With ωB97M-V/SMD//B3LYP-D4, we obtain for the third transition state in the aqueous cleavage of the Si-N bond of Si(OH)2F-NHSiH3 (a cluster model of silicon nitride) by F⁻ with NH4⁺ (3 further explicit waters, etchant at 1 mol/L, its parts already together, associative path; at this point: Si-N breaks and H transfer) a Si(central)–N(leaving) Wiberg index of 0.13, a partial charge on the central Si from IAO population analysis of 2.00 e and an IAO charge on the leaving N of -0.99 e.
Calculations on a Si–Si defect pair (SiHf–SiHf) in monoclinic HfO2 in P21/c (charge +1, spin 1/2, about C1 symmetry, nucleus: Hf with 7 O at 2.01 to 2.27 Å, 2.27 Å from the atom with the most spin) with r2SCAN on HSE06 geometries (remark: the isotropic part lacks core polarization) yield an isotropic hyperfine coupling constant of ¹⁷⁷Hf of -18.9 MHz and a ¹⁷⁷Hf anisotropic hyperfine parameter b (A∥ = a + 2b) of -0.94 MHz.
With LAK on r2SCAN geometries, we obtain for an O atom (bonded to 3 Ga; 3.03 Å from the defect) at an O vacancy (charge 0; the missing O was bonded to 3 Ga; nearest metals Ga at 1.5 Å, Ga at 1.6 Å, Ga at 2.4 Å, In at 3.4 Å and Ga at 3.4 Å) in non-crystalline In-Ga oxide of metal composition In:Ga = 1:1 (remark: such values missed their lab check; a learned potential made the glass) a ¹⁷O quadrupolar coupling constant C_Q of 4.93 MHz.
With r2SCAN + T-matrix and Boltzmann transport, we obtain for Cd on Si's site in zinc-blende GeSi in F-43m (ordered model, charge -2, no free-carrier scattering, 1e20 defects/cm³, 300 K, relaxation-time approximation) (remark: this method missed its lab check on dopants that give free carriers; the real, disordered material conducts heat much less well) a cut-off frequency below which phonon modes account for 50% of the lattice heat conduction of 1.4 THz and a MFP below which phonons contribute 50% of the lattice thermal conductivity of 350 nm.
Calculations on the aqueous conversion of [Co(C6H15NO3)(H2O)2]²⁺ (distorted octahedral, quartet, ligand bound by 3 alcohol OH and 1 amine N, protonated at coordinated alcohol O ×3) to [Co(C6H15NO3)(H2O)3]²⁺ (octahedral, quartet, ligand bound by 2 alcohol OH and 1 amine N, protonated at alcohol O and coordinated alcohol O ×2) (balanced by liquid water; ligand, in any protonation state: triethanolamine) with LC-ωPBE-D3(BJ)/SMD//B3LYP-D4 with no outer waters (remark: not checked against measurements) yield a Gibbs energy change under standard-state conditions at 25 °C of 16.5 kJ mol⁻¹.
With PBEsol on r2SCAN geometries, we obtain for Ga on N's site in Ta4N5 in I4/m (the lowest of the inequivalent sites, rich limits set by the pure elements or spontaneous vacancies, ignoring other compounds) (remark: not checked against measurements) a defect formation energy of dissolved Ga, Ta-rich chemical potentials, bulk Ga reference of 2.47 eV and a defect formation energy of dissolved Ga, N-rich chemical potentials, bulk Ga reference of 4.73 eV.
Calculations on the band of the antisymmetric deformation of CH3 bonded to Si (6 modes per cell) at the reacting site after the step SiMe3(NMe2) → SiMe3* + NMe2* on clean (0001) facet of hexagonal La2O3 (slab model with a cell area of 1.2 nm²) with PBEsol (remark: not checked against measurements; the product may have lower forms) yield a surface-normal component of the infrared intensity per cell of 13 km/mol.
Calculations on the etch step (*N)Si(OH)3 + H2O(g) → *NH + Si(OH)4(g) (H2O breaking the last Si-N back bond; once the site has reacted with 2 H2O) on Si3N4 (amorphous, surface NH2: 4.3 nm⁻², surface NH: 4.3 nm⁻²) (at the silicon atom originally bound to oxygen at 1.63, 1.64 and 1.64 Å and to nitrogen at 1.71 Å, with the 1.71 Å bond being cleaved, 1.16 nm² slab model) with r2SCAN+rVV10 (remark: its edge-sharing tetrahedra may be unusually reactive; one patch of a glass that a learned potential made; one site of one small amorphous model; the surface is metastable, as it has a lower form) yield a calculated thin-slab band gap including surface states after the reaction step and removal of any gaseous product of 3.83 eV.
With r2SCAN with HSE06 band edges, we obtain for a substitutional Cd impurity at the Zn site (CdZn) in ordered Mg0.25Zn0.75Se in P-43m (alloy with an ordered atomic arrangement) a single stable charge state of the dopant of 0.00 e.
Calculations on H3PO4-induced splitting of Si(OSiH3)(OH)2-OSiH3 (SiO2 model cluster) at its Si–O bond under aqueous conditions (2 additional explicit water molecules, 1 M etchant, associative mechanism) with LC-ωPBE-D3(BJ)/SMD//B3LYP-D4 (remark: this method missed its lab check) yield a ΔG‡(25 °C, largest rise from reactants or any earlier minimum) of 62.6 kJ mol⁻¹ and a log10 of the Eyring rate constant per bond (s⁻¹) at 25 °C and 1 M etchant of 1.8.
With ωB97M-V/SMD//B3LYP-D4, we obtain for neutral Si–O bond hydrolysis in Si(OSiH3)2F–OSiH3 (SiO2 cluster model) in water (microsolvated by 3 additional waters, in pure water, associative channel) (remark: this method missed its lab check) an E_elec(TS3, H transfer) − ΣE_elec(isolated reactants) of -2.1 kJ mol⁻¹.
With HSE06 on r2SCAN geometries, we obtain for an O atom (bonded to 1 Ga and 2 Zn; 3.96 Å from the defect) at an O vacancy (charge +2; the missing O was bonded to 1 In and 2 Ga; nearest metals Ga at 2.0 Å, In at 2.0 Å, Ga at 3.0 Å, Ga at 3.1 Å and Ga at 3.5 Å) in In-Ga-Zn oxide (amorphous, 2:3:1 metal atomic ratio) (remark: such values missed their lab check; a learned potential made the glass) a ¹⁷O quadrupolar coupling constant C_Q of 4.75 MHz.
With rev-vdW-DF2, we obtain for MoCl5 adsorbed on the silicon-terminated (112) face of tetragonal MoSi2 already covered with 6.5 chlorine atoms per square nanometer (periodic surface cell of 1.24 square nanometres) (remark: the surface itself rearranges; the layer rearranges into a higher form than its reference, and a lower one may exist; an adsorbed state may be short-lived; may include a further rebuilding of the surface) a q_Bader(ads) of -0.63 e, a ΔΦ_ads of 0.13 eV and a highest adsorbate normal-mode frequency (harmonic approximation) of 418 cm^-1.
With HSE06 on r2SCAN geometries, we obtain for a Ga atom (bonded to 4 O; 2.68 Å from the defect) at interstitial H (charge +1; as a hydroxyl; nearest metals Zn at 2.5 Å, In at 2.5 Å, Ga at 2.7 Å, In at 2.7 Å and In at 2.9 Å) in In-Ga-Zn oxide (amorphous, 2:1:1 metal atomic ratio) (remark: such values missed their lab check; a learned potential made the glass; includes a lasting rearrangement of the glass) a ⁷¹Ga C_Q of 17.5 MHz.
Calculations on Cu(C2H5) adsorbed on Al/Cu-terminated η2-CuAl(001) (axes b < c < a) with optB88-vdW//rev-vdW-DF2 (remark: the same calculation in rev-vdW-DF2 missed its lab check) yield a formation energy relative to Cu(s), CH4(g) and H2(g) of 1.08 eV.
With r2SCAN+rVV10, we obtain for the etch step COF2(g) → COF (on 1 S) + F (on 1 Zn) (COF2 breaking its C-F bond) on clean zb ZnS(110) slab (in-plane supercell area: 1.22 nm2) (remark: not checked against measurements; a lower path may exist) an intrinsic activation energy (relative to the adsorbed reactant) of 0.96 eV, a transition state energy with respect to the separated reactants of 0.38 eV, an E_a,rev of 0.39 eV and an overall energy barrier (largest energy rise from any state to any later state) of 0.96 eV.
Calculations on a B atom (in BCl2; bonded to 2 Cl, and to C of the surface) of reacted BCl3 (split into BCl2 (on C) and Cl (on C)) on bare diamond(100), with symmetric dimers (2×1) (coverage 0.99 per nm²) with r2SCAN ΔSCF on r2SCAN+rVV10 geometries (remark: not checked against measurements; other products may be lower) yield a B 1s initial-state shift vs. B bound to 3 Cl in BCl3(g) of -0.57 eV.
With PBEsol on rescaled r2SCAN geometries, we obtain for an isolated 0.47 nm thick (111) slab of Al3Sc in Pm-3m (number of atomic layers: 2, T: 300 K, transport axis: [1-21]) (remark: not checked against measurements) a width-normalized ballistic conductance at ΔE_F = +0.2 eV of 5.07 G₀/nm.
Calculations on the second transition state in the aqueous cleavage of the Si-O bond of SiF3-OHf(OH)3 (a cluster model of a silicate of Hf) by acid hydrolysis with H3O⁺ (3 further explicit waters, etchant at 1 mol/L, associative path; at this point: 2 H transfers) with ωB97M-V/SMD//B3LYP-D4 yield a Si(central)–O(leaving) Wiberg index of 0.66, a partial charge on the central Si from IAO population analysis of 1.99 e and an IAO charge on the leaving O of -0.90 e.
With r2SCAN, we obtain for a Zn atom (bonded to 4 O; to 5 O without the defect; 3.73 Å from the defect) at interstitial H (charge +1; as a hydroxyl; nearest metals Ga at 2.5 Å, Ga at 2.5 Å, Ga at 2.8 Å, Zn at 3.1 Å and Zn at 3.3 Å) in non-crystalline Ga-Zn oxide of metal composition Ga:Zn = 5:1 (remark: not checked against measurements; a learned potential made the glass; without the cell's charged background, about 0.2 eV higher per unit of positive charge; with the core hole its sign may differ) an initial-state ΔBE(Zn 1s) vs. the Zn mean in the defect-free film of 0.15 eV and a Zn 1s binding energy shift in the initial-state approximation, relative to the same atom without the defect of 0.24 eV.
With RPBE at r2SCAN's lattice, we obtain for a Be–Ti defect pair (BeAl–TiAl) in wurtzite AlN (charge +1, Cs symmetry, atom: the defect's Be, with 3 N as neighbours) an Einstein wavenumber ν̃_E in the stiffest direction with the remaining atoms held fixed of 661 cm^-1.
Calculations on the aqueous cleavage of the Si-O bond of Si(NH2)(OH)2-OSiH3 (a cluster model of silicon oxynitride) by H3PO4 with H3O⁺ (3 further explicit waters, etchant at 1 mol/L, its parts already together, associative path) with ωB97M-V/SMD//B3LYP-D4 (remark: this method missed its lab check; the change with temperature is unreliable; B3LYP-D4 and ωB97M-V disagree, so the saddle may be misplaced) yield a ΔG‡(80 °C, largest rise from reactants or any earlier minimum) of 48.1 kJ mol⁻¹, a base-10 logarithm of the per-bond Eyring rate in s⁻¹ at 80 °C and a pre-associated etchant concentration of 1 mol L⁻¹ of 5.7, a ΔG‡(160 °C, largest rise from reactants or any earlier minimum) of 65.4 kJ mol⁻¹ and a base-10 logarithm of the per-bond Eyring rate in s⁻¹ at 160 °C and a pre-associated etchant concentration of 1 mol L⁻¹ of 5.1.
Calculations on gaseous Mo(NMe2)4 (name: tetrakis(dimethylamido)molybdenum) with binary-encounter-Bethe (BEB) theory on G0W0 levels//ωB97X-D3(BJ) (remark: not checked against measurements) yield a Maxwellian EII rate coefficient at kT_e = 2 eV of 3.7e-15 m³/s, a Maxwellian EII rate coefficient at kT_e = 3 eV of 1.8e-14 m³/s, a Maxwellian EII rate coefficient at kT_e = 5 eV of 8.1e-14 m³/s and a Maxwellian EII rate coefficient at kT_e = 10 eV of 3.5e-13 m³/s.
With r2SCAN+rVV10//rev-vdW-DF2, we obtain for ZrBr4 on Al-terminated ZrAl3(110) with the ZrAl₃-type (D0₂₃) structure (remark: the same calculation in rev-vdW-DF2 missed its lab check on binding energies) a harmonic free energy of adsorption at 10 Pa and 200 °C of -1.28 eV, a harmonic free energy of adsorption at 10 Pa and 300 °C of -1.00 eV and a harmonic free energy of adsorption at 10 Pa and 400 °C of -0.73 eV.